First-principles data

Compound; Symmetry; Case; Functional; Remark; Result
Ba2MgAs2; Cmc21; Co incorporated on the Mg sublattice; r2SCAN+rVV10 with HSE06 band edges; -; "zero phonon line (hole capture at charge -1) 0.93 eV; relaxation energy (hole capture at charge -1) 0.26 eV; mean phonon energy (hole capture at charge -1) 17 meV; lower bound on the Huang Rhys factor (hole capture at charge -1) 15.7; classical barrier to nonradiative capture (hole capture at charge -1) 0.41 eV; emission peak if radiative (hole capture at charge -1) 0.66 eV"
Ca2B6O11 (dicalcium hexaborate); P21/c; Li incorporated on the Ca sublattice, Wyck. 4e, frac. coords [0.42, 0.16, 0.64]; r2SCAN with HSE06 band edges; further charges may be stable; "zero phonon line (electron capture at charge 0) 5.79 eV; relaxation energy (electron capture at charge 0) 1.46 eV; mean phonon energy (electron capture at charge 0) 110 meV; lower bound on the Huang Rhys factor (electron capture at charge 0) 13.3; classical barrier to nonradiative capture (electron capture at charge 0) 3.21 eV; emission peak if radiative (electron capture at charge 0) 4.33 eV"
BaSi7N10; Pc; missing N atom, Wyckoff position 2a (0.22, 0.16, 0.34); r2SCAN with HSE06 band edges; further charges may be stable; "zero phonon line (hole capture at charge 0) 3.18 eV; relaxation energy (hole capture at charge 0) 1.00 eV; mean phonon energy (hole capture at charge 0) 71 meV; lower bound on the Huang Rhys factor (hole capture at charge 0) 14.0; classical barrier to nonradiative capture (hole capture at charge 0) 1.19 eV; emission peak if radiative (hole capture at charge 0) 2.18 eV"
Rb2Bi2(SeO3)3F2; Cm; Cl incorporated on the O sublattice, at (0.31, 0.22, 0.04) on the 4b Wyckoff position; r2SCAN with HSE06 band edges; further charges may be stable; "zero phonon line (electron capture at charge +1) 2.48 eV; relaxation energy (electron capture at charge +1) 1.49 eV; mean phonon energy (electron capture at charge +1) 51 meV; lower bound on the Huang Rhys factor (electron capture at charge +1) 29.2; classical barrier to nonradiative capture (electron capture at charge +1) 0.17 eV; emission peak if radiative (electron capture at charge +1) 0.99 eV"